{"formula": "Mg2FeTaO6", "sg": "R3, rhombohedral", "xc": "PBEsol+SOC", "remark": "not the ground state", "maximum spin magnetic moment on a single atom [Bohr magnetons]": 3.954, "maximum on-site orbital magnetic moment (absolute value) [Bohr magnetons]": 0.018}
{"formula": "PbO2", "case": "(110) film, about 9 Å thick, with Se for the outermost O", "xc": "optB88-vdW", "ionization potential [eV]": 6.43}
{"formula": "Ba6RhPd2Au", "sg": "R3, rhombohedral", "case": "manganese incorporated on the rhodium sublattice, substitution level 1/4", "xc": "MACE-MPA-0 (machine-learned potential)", "substitution energy E_sub [eV]": 1.91}
{"formula": "InGa3PAs3", "sg": "R3m, rhombohedral", "xc": "HSE", "calculated largest spacing between adjacent energy levels near the Fermi level [eV]": 0.876, "calculated E_gap (HOMO-LUMO) [eV]": 0.876}
{"formula": "LaLuO3", "sg": "R-3, rhombohedral", "xc": "r²SCAN", "volume [Å³/atom]": 15.5}
{"formula": "Ga4AlSb5", "sg": "Cm, monoclinic", "case": "neutral gallium vacancy (site 2 of 4), 30-atom supercell", "xc": "GGA-PBEsol", "net spin magnetisation per cell [Bohr magnetons]": 1, "maximum spin magnetic moment on a single atom [Bohr magnetons]": 0.097}
{"formula": "(110) RhNi4Al5 surface", "sg": "P4/mmm, tetragonal", "case": "6.1 Å slab", "xc": "r²SCAN", "work function [eV]": 4.82}
{"formula": "(110) Nb3Cr surface", "sg": "Fm-3m, cubic", "case": "4.5 Å slab", "xc": "HSE", "remark": "doubtful: it includes the strain energy of another functional's geometry", "E_surf [J/m2]": 2.35}
{"formula": "Hg2MgBe2Se3Te2", "sg": "Cm, monoclinic", "xc": "PET-OMat-S (machine-learned potential)", "enthalpy of formation [eV per atom]": -0.44}
{"formula": "(110) Mn2IrSi surface", "sg": "F-43m, cubic", "case": "6.1 Å slab", "xc": "HSE", "DOS within ~0.2 eV of EF [states/eV per atom]": 0.282, "spin polarization ratio near the Fermi energy [%]": 4.82, "maximum spin magnetic moment on a single atom [Bohr magnetons]": 4.142}
{"formula": "PtAuAg2", "sg": "Pmm2, orthorhombic", "case": "copper incorporated on the silver sublattice (next to 6 Ag, 4 Au and 2 Pt), substitution level 1/16", "xc": "r²SCAN", "a [angstrom]": 2.818, "lattice parameter b [angstrom]": 4.097, "lattice parameter c [angstrom]": 5.733, "mean dopant-site bond length (CN = 12) [angstrom]": 2.826, "ΔV_atom/V_atom [%]": -0.912}
{"formula": "Ir3Ni4", "sg": "I4/mmm", "case": "Rh substituting for Ir (next to 8 Ir and 4 Ni), 1 in 15", "xc": "r2SCAN+rVV10", "substitution energy E_sub [eV]": -0.03}